Mn3Ni2 in P4/mmm, (001) surface, 7.6 Å film by DFT-PBEsol (remark: doubtful) -> computed band gap 0.00 eV
CsRb3Li4Si2O8 in #1 by PBE0 -> computed band gap 6.53 eV
V2AlN in #166 by hybrid DFT (HSE06) -> computed band gap 0.00 eV
IrGa2 in P-62m, (10-10) surface, 18.4 Å film by hybrid DFT (HSE06) -> computed band gap 0.00 eV
FeAs4 in #12 by HSE12s -> computed band gap 0.57 eV
(110)-oriented MnCoO4 surface in #74, 4.0 Å film by DFT (LDA) -> computed band gap 0.00 eV
Zn2CdTe3 in #36 by r2SCAN+rVV10 -> computed band gap 1.61 eV
Ba3NiO4 in #167 by hybrid DFT (HSE06) -> computed band gap 3.14 eV